HSE gives an O vacancy with added NH near the interface of Al2O3 on Si(001) (0.2 Å into the amorphous Al2O3 from interface 1, the upper (001) face of Si against Al2O3) (remark: one site in one model; the passivant doesn't stay bonded at the defect; its rebonding leaves an atom further out short of a bond) a net spin moment (charge state -2) of 0.00 μB.

HSE gives defect complex of an oxygen vacancy and an added nitrogen atom near the a-La₂O₃/a-HfO₂ heterointerface (0.5 Å into the amorphous HfO2 from interface 1) (remark: one site in one model) a net spin moment (charge state -1) of 0.00 μB, a length of the N atom's shortest bond, to Hf (charge state -1) of 1.999 Å and an intrinsic atomic orbital (IAO) charge of the N atom (charge state -1) of -0.77 e.

HSE gives nitrogen on the oxygen site near the interface of a-Al₂O₃ on a-In₃GaZn₂O₈ (0.1 Å into the amorphous In3GaZn2O8 from interface 1, at a site bonded to 1 Al + 1 Ga + 1 In) (remark: one site in one model) a net spin moment (charge state 0) of 1 μB, a length of the N atom's shortest bond, to Ga (charge state 0) of 1.886 Å, an intrinsic atomic orbital (IAO) charge of the N atom (charge state 0) of -0.64 e and a largest Hirshfeld spin of one atom, on N (charge state 0) of 0.79 μB.

HSE gives interstitial H near the interface of pseudomorphic Si on Si0.75Ge0.25(001) (4.1 Å into the Si0.75Ge0.25 from interface 1, bonded to 2 Si at charge +1, bonded to 1 Si at charge -1) (remark: one site in one model) a net spin moment (charge state -1) of 0.00 μB, a length of the H atom's shortest bond, to Si (charge state -1) of 1.635 Å and an intrinsic atomic orbital (IAO) charge of the H atom (charge state -1) of -0.22 e.